Task: estimate the transition-state theory on rev-vdW-DF2//r²SCAN+rVV10 (no better than guessing on published processes) result for the initial uptake of MoCl5 after the inhibitor p-toluidine (100 Pa; a full layer wherever it stays) on bare Mo(110) surface relative to amorphous SiO<sub>2</sub> with 4.1 OH nm⁻² (precursor at 10 Pa) (remark: this method missed its lab check on sticking probabilities; first steps on ideal surfaces, not a film's selectivity; one patch of a glass that a learned potential made; the limits are for a further step that takes 1 s or no time; the slab has a lower form; this approach missed its lab check on selectivity; uptake on Mo(110) may be too high; uptake on SiO2 may be too low).
Answer: lower estimate of log10 of the relative uptake rate, Mo(110) vs. SiO<sub>2</sub>, at T = 550 °C 1.3 and log10(uptake rate on Mo(110) / uptake rate on SiO<sub>2</sub>) at 550 °C, upper limit 2.8